At the r2SCAN+rVV10 level, monoclinic ZrAsF in #7 shows a magnetic moment of 0.00 μB per atom.
At the r²SCAN level, monoclinic lithium orthoniobate (Li3NbO4) in #12 shows a magnetic moment of 0.00 μB per atom.
At the r²SCAN level, orthorhombic CuGaAl2O5 in #47 shows a magnetic moment of 0.00 μB per atom.
According to r²SCAN, rhombohedral Ba2MoN2 in #148 has a magnetic moment of 0.00 μB per atom.
According to r²SCAN, orthorhombic Zn3MoO5 in #36 has a magnetic moment of 0.00 μB per atom.
According to r²SCAN, monoclinic Sc4BN5 in #4 has a magnetic moment of 0.00 μB per atom.
According to r²SCAN, orthorhombic MoReC in #33 has a magnetic moment of 0.00 μB per atom.
According to r2SCAN+rVV10, trigonal TiGeMoS4 in #150 has a magnetic moment of 0.00 μB per atom.